| Formula | Case | Functional | Remark | Result |
|---|---|---|---|---|
| amorphous In-Zn oxide (In:Zn = 1:1) | O atom (bonded to 2 In and 2 Zn; 3.34 Å from the defect) at interstitial H (charge -1; as H on metal; nearest metals In at 1.8 Å, In at 1.9 Å, Zn at 2.9 Å, Zn at 3.0 Å and Zn at 3.2 Å) | DFT (r2SCAN) | such values missed their lab check; a learned potential made the glass; usually not the lowest form at this charge | ¹⁷O quadrupolar coupling constant C_Q 3.48 MHz; EFG asymmetry parameter η 0.74 |
| O loss from MoOCl4* to form MoCl4* and O* on the Si-terminated (112) facet of tetragonal-phase MoSi2 already carrying 16.9 Si adatoms per nm² | 1.24 nm² of surface per periodic cell | harmonic transition-state theory on rev-vdW-DF2 | this method missed its lab check on clean surfaces' barriers; the surface itself rearranges; the layer rearranges into a lower form than its reference; the layer has a lower arrangement that the search missed; counts from the reactant's rearranged layer; only an estimate, as no saddle converged | log10(k1/s⁻¹), forward step, T = 200 °C 10.1; log10(k1/s⁻¹), forward step, T = 300 °C 10.6; log10(k1/s⁻¹), forward step, T = 400 °C 10.9; log10 kb (s⁻¹ per site, unit coverages) at 300 °C -1.9 |